DFT results

[r2SCAN+rVV10] CuInSnSe4 (space group I-4), (213) surface (remark: may be polar): surface energy γ = 0.60 J/m^2
[r²SCAN] monoclinic Ba3Ca2Si2N6 (111) surface (space group C2/c, #15): surface energy γ = 0.98 J/m^2
[r2SCAN+rVV10] orthorhombic RbVO3 (rubidium metavanadate) (space group Pbcm, #57), (120)-oriented surface: surface energy γ = 0.36 J/m^2
[r²SCAN] zincblende beryllium polonide (110) surface (space group F-43m, #216): surface energy γ = 0.35 J/m^2
[r²SCAN] monoclinic Co2Ir (001) surface (space group Cm, #8): surface energy γ = 2.38 J/m^2
[r2SCAN+rVV10] BaGa(BO3)F2 (space group P63/m), (10-10) surface: surface energy γ = 1.11 J/m^2
[r2SCAN+rVV10] orthorhombic K2Cu2SnTe4 (112) surface (space group Ibam, #72): surface energy γ = 0.28 J/m^2
[r²SCAN] TiTaN (space group P2/m), (110) surface: surface energy γ = 2.53 J/m^2